Computed values

monoclinic calcium yttrium bismuth selenide CaYBiSe4 in P2/m, #10
functional: r2SCAN with spin–orbit coupling
intrinsic thermopower at 600 K with a scattering rate proportional to the density of states: -244 uV/K
intrinsic thermopower at 900 K with a scattering rate proportional to the density of states: -438 uV/K